rev-vdW-DF2//r²SCAN+rVV10 run on bare tungsten(110), reaction MoCl5 → MoCl4* + Cl* at a full inhibitor layer of isopropanol (bound by iPrOH → C3H7O* + ½ H2; 4.0 per nm²), less one molecule per cell,, cell footprint 1.48 nm² (remark: not checked against measurements; from a constrained structure, not a true saddle; the inhibitors move aside, over an unknown barrier) finished: E_TS relative to the separated reactants = -5.20 eV, shift of the transition-state energy by the inhibitor, inhibited less uninhibited surface, each at its best site = 0.94 eV
optB88-vdW//r²SCAN+rVV10 run on amorphous Si3N4 film surface with NH2 and NH site densities of 4.3 and 4.3 nm⁻², respectively, reaction [C5H7O2]* + Hf(NMe2)4 → NMe2* + [C5H7O2]Hf(NMe2)3 (Hf(NMe2)4 = tetrakis(dimethylamido)hafnium) at a full inhibitor layer of acetylacetone (enol) (bound by Hacac + NH2* → C5H7O2* + NH3; 3.4 per nm²), cell footprint 1.16 nm² (remark: not checked against measurements; from a constrained structure, not a true saddle; its edge-sharing tetrahedra may be unusually reactive; one patch of a glass that a learned potential made; other bonds change too; the slab has a lower form) finished: E_TS relative to the separated reactants = 4.33 eV, activation energy from the adsorbed state = 5.50 eV
optB88-vdW//r²SCAN+rVV10 run on a-Al2O3 (7.2 OH/nm²), reaction MoF6 → MoF5* + F* at a full inhibitor layer of ethanol (bound by EtOH + OH* → C2H5O* + H2O; 5.4 per nm²), less one molecule per cell,, cell footprint 1.11 nm² (remark: not checked against measurements; one patch of a glass that a learned potential made; the slab has a lower form) finished: E_TS relative to the separated reactants = 0.48 eV, activation energy from the adsorbed state = 1.45 eV, shift of the transition-state energy by the inhibitor, inhibited less uninhibited surface, each at its best site = 2.11 eV
r²SCAN+rVV10 run on bare ruthenium(0001), reaction TiCl4 → TiCl3* + Cl* at a full inhibitor layer of bis(dimethylamino)dimethylsilane (bound by SiMe2(NMe2)2 → SiC6H17N2* + ½ H2; 1.9 per nm²), cell footprint 1.57 nm² (remark: not checked against measurements; the inhibitors move aside, over an unknown barrier; the top may be a constrained point on the way into the layer) finished: E_TS relative to the separated reactants = -0.97 eV, shift of the transition-state energy by the inhibitor, inhibited less uninhibited surface, each at its best site = 2.36 eV
r²SCAN on r²SCAN+rVV10 geometries run on amorphous-phase SiO2, reaction Si-O + H2S → Si-SH + H-O of one molecule with one Si-O bond, lowest among the bonds of this kind examined (remark: barely checked against measurements; a learned potential made the glass; probably about 0.2 eV too low, to judge by coupled cluster on molecules) finished: TS energy (relative to the isolated molecule and bare glass) = 1.32 eV
r²SCAN+rVV10 run on clean (100) surface of TiN, reaction MoF6 → MoF6* (between the inhibitors) at a full inhibitor layer of bis(dimethylamino)dimethylsilane (bound by SiMe2(NMe2)2 → SiC4H12N* + C2H6N*; 1.1 per nm²), less one molecule per cell,, cell footprint 1.78 nm² (remark: not checked against measurements; a lower path may exist; the top may be a constrained point on the way into the layer) finished: E_TS relative to the separated reactants = -1.81 eV, activation energy from the adsorbed state = 4.05 eV
rev-vdW-DF2//r²SCAN+rVV10 run on a-HfO2 (6.7 OH/nm²), reaction [C4H9S]* + HfCp2Cl2 → Cl* + [C4H9S]Hf(C5H5)2Cl (HfCp2Cl2 = dichlorobis(cyclopentadienyl)hafnium) at a full inhibitor layer of butanethiol (bound by BuSH + OH* → C4H9S* + H2O; 3.3 per nm²), less one molecule per cell,, cell footprint 1.19 nm² (remark: not checked against measurements; from a constrained structure, not a true saddle; one patch of a glass that a learned potential made; the constraint may raise the top; the products lie above the transition state) finished: E_TS relative to the separated reactants = 0.30 eV